DFT results

MnIrP [P4/nmm, tetragonal] by r2SCAN -> volume 14 A^3/atom
BaLaFeO₃ [R3̄m, rhombohedral] by r2SCAN+U -> net magnetization 0.0 μ_B/atom
HfAuAl [P4₁22, tetragonal], NSP calculation by r2SCAN -> volumetric mass density 12.71 g/cm3, cohesion energy 5.00 eV/atom, electronic density of states at the Fermi level N(E_F) 1.01 per eV per atom
TlGdSe2 [R-3m] by r2SCAN -> E_form -1.6 eV/atom
Cs₂RbCl₃ [P3̄m1, trigonal] by r2SCAN+rVV10 -> E_form -2.3 eV/atom
Cs₂MnS₂ [Ibam, orthorhombic] by PBE -> net magnetization 0.0 μ_B/atom
CsRbSe [P4/nmm] by r2SCAN+rVV10 -> calculated band gap 2.1 eV
PdSeS [P2₁/c, monoclinic] by vdW-DF3-opt2 -> volume 20 A^3/atom
Bi2S3 [C2/c] by r2SCAN+rVV10 -> net magnetization 0.0 μ_B/atom
Rb₂CdO₂ [Ibam, orthorhombic] by r2SCAN -> volumetric mass density 4.92 g/cm3, energy above the lowest-energy combination of other phases 16 meV atom⁻¹, cohesion energy 2.88 eV/atom
ordered InSb₀.₂₅P₀.₇₅ [P4̄m2, tetragonal], gap: HSE06, wavelength: 589, thickness: 500 by an independent-particle absorption spectrum (r2SCAN, shifted to HSE06's gap) -> calculated optical absorption edge minus bandgap 0.13 eV, polarization-dependent absorption edge shift 0.44 eV, linear absorption coefficient at a wavelength of 589 nm 10.01 per μm, theoretical maximum solar cell efficiency for a film 500 nm thick 12.7 %, index of refraction at 589 nm 3.62, birefringence Δn at 589 nm 0.232
RbPbO(BO₃) [Pnma, orthorhombic] by r2SCAN -> net magnetization 0.0 μ_B/atom
SrAg2In3 [P6/mmm] by r2SCAN -> E_form -0.3 eV/atom
LaAu₂Ge [Cmcm, orthorhombic] by PBE -> volumetric mass density 11.37 g/cm3, cohesion energy 4.19 eV/atom, electronic density of states at the Fermi level N(E_F) 0.55 per eV per atom
YNiC2 [Amm2] by r2SCAN -> net magnetization 0.0 μ_B/atom
LiGaO2 [P3121] by r2SCAN -> net magnetization 0.0 μ_B/atom
Na₃As [P6₃cm, hexagonal] by HSEsol -> net magnetization 0.0 μ_B/atom
La₂Ni₈P [Amm2, orthorhombic] by r2SCAN (remark: the magnetic order is undecided) -> net magnetization 0.0 μ_B/atom
Ti₄Fe₃Cu [Im3̄m, cubic] by r2SCAN -> volume 14 A^3/atom
antifluorite Rb₂O by HSE06 -> calculated E_g (direct) 3.36 eV
CsAlSeI₂ [Pnma, orthorhombic] by PBE -> volumetric mass density 3.61 g/cm3, energy above the lowest-energy combination of other phases 17 meV atom⁻¹, cohesion energy 2.99 eV/atom
Rb₂LiLaH₆ [Fm3̄m, cubic], NSP calculation by r2SCAN -> volume 18 A^3/atom
SmZnSb₂ [P4/nmm, tetragonal] by r2SCAN -> E_form -0.6 eV/atom
Gd₄Mg₃Ag₉ [Pm3̄m, cubic] by PBE -> volume 22 A^3/atom
Mg2GeSe4 [I-4] by HSEsol -> calculated band gap 2.6 eV; vs experiment: Mg2GeSe4 (orthorhombic, Pnma): band gap = 2.02 eV (single crystal)
Cs₃CoO₃(O₂) [Immm, orthorhombic] by r2SCAN+U -> E_form -1.1 eV/atom
CaCo₂Ni₃P₃ [Cmcm, orthorhombic], NSP calculation by r2SCAN -> volume 13 A^3/atom
NiMnF₄ [P4̄2₁m, tetragonal] by HSE06 -> volume 12 A^3/atom
Cs₂BaSrI₆ [R3, rhombohedral] by HSE06 -> calculated E_g (direct) 4.88 eV
NaSrBi [P6̄2m, hexagonal] by r2SCAN+rVV10 -> E_form -0.9 eV/atom
Cs₂KMnO₄ [P2₁/m, monoclinic], species: H2O by r2SCAN+U -> exothermicity of the H₂O uptake reaction 0.91 eV per molecule, first-step H₂O uptake by mass 12.8 %
CuH₂F₄ [P2₁/c, monoclinic] by r2SCAN -> E_form -1.7 eV/atom